Simulation summary

A pair made of cadmium at the gallium position and sulfur at the nitrogen position in wurtzite gallium nitride (global-minimum configuration found for each charge state) was studied in HSE06 (remark: not checked against measurements), where its transition level above the valence band top at a hydrostatic volume change of -1.5% (+1/0) equals 0.104 eV, its transition level above the valence band top at a hydrostatic volume change of +1.5% (+1/0) equals 0.118 eV, its transition level above the valence band top at -2% biaxial strain in the (001) plane (+1/0) equals 0.119 eV, its transition level above the valence band top at -1% strain under uniaxial stress along [100] in the most favourable orientation (+1/0) equals 0.091 eV and its transition level above the valence band top at +1% strain under uniaxial stress along [100] in the most favourable orientation (+1/0) equals 0.074 eV.